{"compound": "C₁₀H₁₄N₂O₆S₂", "space_group": "P2₁/c", "method": "HSE06 hybrid DFT", "calculated energy gap [eV]": 3.74}
{"compound": "BiLa₅Te₄", "space_group": "I4/mmm", "method": "HSE06 hybrid DFT", "calculated energy gap [eV]": 0.00}
{"compound": "ErAcNpO6", "space_group": "P-31c", "method": "HSE06 hybrid DFT", "remark": "4f levels left out", "calculated energy gap [eV]": 3.94}
{"compound": "Co2P2O7", "space_group": "P21/c", "method": "HSE06 hybrid DFT", "calculated energy gap [eV]": 4.90}
{"compound": "AlInHg₂Cl₄", "space_group": "Cm", "method": "HSE06 hybrid DFT", "calculated energy gap [eV]": 1.00}
{"compound": "C₁₃H₁₂N₂O₃", "space_group": "P1̄", "method": "HSE06 hybrid DFT", "calculated energy gap [eV]": 4.02}
{"compound": "CaHAsO₄", "space_group": "P2/c", "method": "HSE06 hybrid DFT", "calculated energy gap [eV]": 5.57}
{"compound": "IrMnSrGe₂", "space_group": "I4̄m2", "method": "HSE06 hybrid DFT", "calculated energy gap [eV]": 0.00}
{"compound": "BaIr2AsP", "space_group": "I4mm", "method": "HSE06 hybrid DFT", "calculated energy gap [eV]": 0.00}
{"compound": "VIr2Pt", "space_group": "P4/mmm", "method": "r2SCAN meta-GGA", "calculated energy gap [eV]": 0.00}
{"compound": "ThCaP₂", "space_group": "R3̄m", "method": "HSE06 hybrid DFT", "calculated energy gap [eV]": 0.83}
{"compound": "Ba2NiCu2", "space_group": "R-3m", "method": "r²SCAN+rVV10", "calculated energy gap [eV]": 0.00}
{"compound": "Rb(H2)(SeH)", "space_group": "Pmc21", "method": "r²SCAN+rVV10", "calculated energy gap [eV]": 3.79}
{"compound": "Ba2Pd6InSb", "space_group": "R-3m", "method": "r2SCAN meta-GGA", "calculated energy gap [eV]": 0.00}
{"compound": "C₁₅H₁₇N₃OS", "space_group": "P1̄", "method": "HSE06 hybrid DFT", "calculated energy gap [eV]": 3.39}
{"compound": "Be₂Ag₂F₇", "space_group": "C2/m", "method": "HSE06 hybrid DFT", "calculated energy gap [eV]": 0.73}
{"compound": "vanadyl difluoride", "space_group": "P2₁/c", "method": "HSE06 hybrid DFT", "calculated energy gap [eV]": 3.69}
{"compound": "RuNa₂O₃", "space_group": "C2/m", "method": "HSE06 hybrid DFT", "calculated energy gap [eV]": 2.14}
{"compound": "ScHf2NiIr2Al3", "space_group": "Amm2", "method": "r2SCAN meta-GGA", "calculated energy gap [eV]": 0.00}
{"compound": "C₂H₁₁N₂O₄P", "space_group": "P2₁/c", "method": "HSE06 hybrid DFT", "calculated energy gap [eV]": 6.84}
{"compound": "Ruddlesden-Popper TiYNaO₄", "space_group": "Pbcm", "method": "HSE06 hybrid DFT", "calculated energy gap [eV]": 4.15}
{"compound": "RhPoBr", "space_group": "C2/m", "method": "HSE06 hybrid DFT", "calculated energy gap [eV]": 1.24}
{"compound": "AgIr₄La₈", "space_group": "C2/m", "method": "r2SCAN meta-GGA", "calculated energy gap [eV]": 0.00}
{"compound": "PaHoSi₂O₈", "space_group": "I4̄m2", "method": "HSE06 hybrid DFT", "remark": "4f levels left out", "calculated energy gap [eV]": 4.88}
{"compound": "strontium cobalt tungstate", "space_group": "C2/m", "method": "HSE06 hybrid DFT", "calculated energy gap [eV]": 3.19}
{"compound": "Ta₂Bi₄O₁₁", "space_group": "P1̄", "method": "HSE06 hybrid DFT", "calculated energy gap [eV]": 4.07}
{"compound": "fcc yttrium trihydride", "method": "HSE06 hybrid DFT", "calculated energy gap [eV]": 0.00, "expt.": "YH3 (P-3c1): band gap = 2.45 eV"}
{"compound": "Tl3AgI5", "space_group": "P-62c", "method": "HSE06 hybrid DFT", "calculated energy gap [eV]": 1.49}
{"compound": "PdSBr₂", "space_group": "P1̄", "method": "HSE06 hybrid DFT", "calculated energy gap [eV]": 2.14}
{"compound": "ScCrAsO6", "space_group": "P42nm", "method": "HSE06 hybrid DFT", "calculated energy gap [eV]": 1.64}
{"compound": "Be4H7F", "space_group": "Pmn21", "method": "HSE06 hybrid DFT", "calculated energy gap [eV]": 7.16}
{"compound": "Mg5TiIn2", "space_group": "Amm2", "method": "r2SCAN meta-GGA", "calculated energy gap [eV]": 0.00}